Computed values

compound & space group & case & method & remark & result \\
\hline
Hf₆Zr₂CN₇ & Pmmm, orthorhombic & - & optB88-vdW & - & density of states within about 0.4 eV of the Fermi level 0.281 states/eV per atom \\
Sr₂Zn₂GeSn & P6̄m2, hexagonal & (112̄0)-oriented surface, 4.5 Å film & HSE06 & - & calculated smallest direct gap 0.722 eV \\
AlB4P3As2 & R3m & - & RS-DDH & - & calculated widest gap near the Fermi level 0.935 eV; calculated gap between filled and empty levels 0.935 eV \\
In₃AlP₂As₂ & P3m1, trigonal & - & sX-LDA & - & calculated widest gap near the Fermi level 0.727 eV; calculated gap between filled and empty levels 0.727 eV \\
K₅H₃F₂ & C2/m, monoclinic & (110)-oriented surface, 14.6 Å film & r2SCAN & - & distance between the film's outermost nuclei 13.99 Å; shortest distance between two atoms 2.399 Å \\
Nb₂WVS₈ & Pmm2, orthorhombic & - & r²SCAN+D3(BJ)-ATM & doubtful & spin polarisation near the Fermi level -26.83 % \\
RbFeS₂ & Immm, orthorhombic & substitutional magnesium on the iron site (MgFe), 1 in 8 & r2SCAN & - & net spin moment of the cell 4.001 μB; largest spin moment on one atom 3.426 μB \\
TiPtSi & Pnma, orthorhombic & neutral antisite silicon on the platinum sublattice (SiPt), 24-atom cell, from the pure elements & r2SCAN & - & defect formation energy 2.4 eV \\
Ca₂Pd₃AuSi₄ & P4̄m2, tetragonal & neutral palladium vacancy defect (VPd) (site 1 of 3), 40-atom cell, from the pure elements & r²SCAN+SOC & - & defect formation energy 2.2 eV \\
Sr₂PdAuIn₄ & Amm2, orthorhombic & (010)-oriented surface, 6.8 Å film & HSE06 & - & calculated band gap 0.0 eV \\
Y2Pt4InGa & P-3m1 & - & r2SCAN & - & density of states within about 0.4 eV of the Fermi level 0.465 states/eV per atom \\
TiTaCr4 & F-43m & Hf substituting for Ti, 1 in 4 & TM & - & substitution energy 0.1 eV \\
La₃ScO₆ & R3̄, rhombohedral & neutral scandium vacancy defect (VSc) (site 1 of 2), 40-atom cell & r2SCAN & - & mean outward shift of the defect site's first shell of neighbours 0.267 Å; largest shift of a host atom 0.268 Å \\
Rh₂Sn & Pnma, orthorhombic & (110)-oriented surface, 8.4 Å film & r2SCAN & - & density of states within about 0.2 eV of the Fermi level 0.868 states/eV per atom \\
MgLa₂ & Fmmm, orthorhombic & - & TM & - & volume 32 Å³ per atom \\
HfPd2P2 & P-3m1 & - & PBEsol & - & energy of formation -0.8 eV per atom \\